Computed values

[r²SCAN] Yb3Ag2 (space group P4/mbm): interband contribution to ε2 at 0.5 eV = 85, interband contribution to ε2 at 0.75 eV = 61, interband contribution to ε2 at 1 eV = 48, interband contribution to ε2 at 1.25 eV = 36, interband contribution to ε2 at 1.5 eV = 27, interband contribution to ε2 at 2 eV = 13